- Zn15GeTe16 (I-43m, cubic): r²SCAN+rVV10 shear modulus 17 GPa, Young's modulus 46 GPa
- Ba4Mn4VO3(PO4)(P2O7)3 (P1): r²SCAN+U volume 13 Å³/atom
- Cd3Te2S(11-20) surface (P3m1, trigonal): DFT-r2SCAN ionization energy 5.6 eV
- HgGeF6 (R-3): the study of doping limits (r²SCAN, against HSE06's band edges) p-type doping limit above the valence-band top 0.59 eV, n-type doping limit below the conduction-band bottom 0.12 eV